When the acid dissociation equilibrium [In(C₂H₃N₃)(H₂O)₅]³⁺ ⇌ [In(C₂H₃N₃)(OH)(H₂O)₄]²⁺ + H⁺ in water (ligand, in any protonation state: 1,2,4-triazole) is calculated with r2SCAN-D4/SMD//B3LYP-D4 with 12 explicit outer waters (remark: the same calculation in ωB97M-V/SMD missed its lab check; the method's mean absolute error on like measurements is 2.6 log units; a structure keeps a stray imaginary mode), the pK_a at 25 °C is 3.1.
When a neutral Ar atom interacting with a neutral Bi atom in vacuum (lowest-energy electronic state found) is calculated with scalar-relativistic r2SCAN, the energy gap between the two lowest electronic configurations found at 0.9 Å is 0.45 eV, the energy gap between the two lowest electronic configurations found at 2.2 Å is 0.81 eV, the energy gap between the two lowest electronic configurations found at 2.4 Å is 0.10 eV, the energy gap between the two lowest electronic configurations found at 2.6 Å is 0.45 eV and the energy gap between the two lowest electronic configurations found at 2.8 Å is 0.86 eV.
When the gas-phase dissociation SiF2(SMe) → SiF(SMe) + F is calculated with B2GP-PLYP-D3(BJ)//ωB97X-D3(BJ) (remark: not checked against measurements), the energy required to break the bond at T = 0 K is 4.63 eV.
When CH₂C(a) → CH₂(a) + C(a) on the platinum (111) surface is calculated with rev-vdW-DF2, the C···C distance in the TS, breaking bond is 1.94 Å, the imaginary frequency of the transition state (magnitude, rigid slab) is 456 1/cm, the net Bader charge on the adsorbate in the activated complex is -0.25 e and the zero-point energy contribution to the forward activation barrier is -0.09 eV.
We ran transition-state theory with Eckart tunneling on ωB97M-V//ωB97X-D3(BJ) on the reaction of SiH₂I₂ with Si₂H₆ to form SiH₃SiHI₂ and SiH₄ in the gas phase (remark: not checked against measurements) and found that its log10 of the per-collision reaction probability at 100 °C in the high-pressure limit is -39.9, its log10 of the per-collision reaction probability at 200 °C in the high-pressure limit is -32.6, its log10 of the per-collision reaction probability at 300 °C in the high-pressure limit is -27.9 and its log10 of the per-collision reaction probability at 400 °C in the high-pressure limit is -24.5.
We ran DFT (PBEsol) on Lu,Ta-codoped polar orthorhombic Hf₀.₅Zr₀.₅O₂ (Pca2₁) with 12.5% Lu and 12.5% Ta on the cation sites (mechanically free, single SQS configuration Hf₁₂Zr₁₂Lu₄Ta₄O₆₄, uniform polarization flip, spacer layers turn polar and polar layers turn into spacers) (remark: not checked against measurements; another path to the same state is lower) and found that its switching barrier Eb is 75.8 meV per formula unit.
When a Ga dangling-bond centre with two As and one O neighbours near the interface of Al₂O₃ and cation-terminated In₀.₅Ga₀.₅As(001) (0.5 Å into the In0.5Ga0.5As from interface 1, the upper cation-terminated (001) face of In0.5Ga0.5As against Al2O3, total charge -1, reaction: Ga-H + H in a bond of the channel → bare Ga + H2) is calculated with r2SCAN + transition-state theory with a kT/h prefactor (remark: one path at one site in one model; the bonds that change differ from those named; not checked against measurements), the order of magnitude, log10(k/s⁻¹), of the forward rate with zero-point vibrational energy correction at 125 °C is 8.1, the order of magnitude, log10(k/s⁻¹), of the forward rate with zero-point vibrational energy correction at 400 °C is 10.3, the log10(k_rev/s⁻¹) with zero-point energy correction at 125 °C is 9.3 and the log10(k_rev/s⁻¹) with zero-point energy correction at 400 °C is 11.0.
When regular Al-O bonding site near the all-amorphous interface of HfO₂ on Al₂O₃ (1.3 Å into the amorphous Al2O3 from interface 1, total charge 0, reaction: Al-O + H2 → Al-H + H-O) is calculated with RPBE + transition-state theory with a kT/h prefactor (remark: one path at one site in one model; the bonds that change differ from those named; not checked against measurements), the order of magnitude, log10(k/s⁻¹), of the forward rate with zero-point vibrational energy correction at 125 °C is -2.2 and the order of magnitude, log10(k/s⁻¹), of the forward rate with zero-point vibrational energy correction at 400 °C is 4.2.